Computed values

At the r2SCAN+rVV10 level, an MFM capacitor at 0 V (ferroelectric: tetragonal P4mm BaTiO3 (001), both electrodes: Pt (001)) (17 cation planes thick, ending in BaO, fcc Pt strained to fit the film, abrupt single-domain model, with Pb in place of all the outermost cations at its top interface, polarized away from the top interface, at the interface that the polarization points toward) (remark: not checked against measurements) shows a distance from the film's outermost cations to the electrode's first plane of 3.13 Å, a buckling of the electrode's first plane of 0.05 Å, a Bader charge of the nearer half of the electrode of -1.69 e/nm², a mean Bader charge of the film's outermost O of -1.23 e and a greatest height of the film's O beyond its outermost cations of -0.17 Å.